Calculated properties

At the DFT (PBEsol) level, rhombohedral Ni₉Y₂Mg (space group R3m) (+1.5% equibiaxial strain in (10-10)) shows a net moment of 0.13 μB per atom.
At the WC level, PtPd2Ni6 (space group C2/m) shows a net moment of 0.58 μB per atom.
According to TM, orthorhombic ordered Ta₀.₅Nb₂.₅Co₂Ni (space group Imm2) has a net moment of 0.27 μB per atom.
At the HSE06 hybrid DFT level, HfCrRuAl (space group F-43m) (+1.6% biaxial strain in the (111) plane) shows a net moment of 0.75 μB per atom.
According to rev-vdW-DF2, monoclinic Ga₂NiS₄ (space group C2/m) (-1.5% equibiaxial strain in (001)) has a net moment of 0.00 μB per atom.
According to DFT (PBEsol), cubic In₃ZnCo₈Mn₄ (space group Pm-3m) (+1% biaxial strain parallel to (110), zero out-of-plane strain) has a net moment of 1.04 μB per atom.
At the DFT-LDA level, HfZrIr2Co2In2 (space group P-4m2) (-2.4% biaxial strain in the (001) plane, other dimensions held) shows a net moment of 0.17 μB per atom.
According to DFT (PBEsol), TiMnRh2 (space group P4/mmm) (remark: not the ground state) has a net moment of 1.02 μB per atom.
At the DFT (PBEsol) level, cubic Zn₃Np (space group Pm-3m) (remark: not the ground state) shows a net moment of 0.00 μB per atom.
According to HISS, monoclinic GaFeInF₆ (space group C2) (uudd state) has a net moment of 0.00 μB per atom.
According to HSE06 hybrid DFT, FeCd2SeTe2 (space group C2/m) has a net moment of 0.14 μB per atom.
According to r2SCAN meta-GGA, tetragonal YMg₄Eu₃ (space group P4/mmm) has a net moment of 2.74 μB per atom.